At the r²SCAN level, a neutral oxygen monovacancy (V$_{O}$) in monoclinic Ba$_2$La$_2$Nd$_2$Mg$_3$HfTa$_2$O$_{18}$ (space group P2$_1$/c) (remark: 4f moments left out) shows an E$_{vac}$ (most electronegative element) of 6.45 eV and a change in net spin moment caused by a single vacancy of 0.00 μ_B.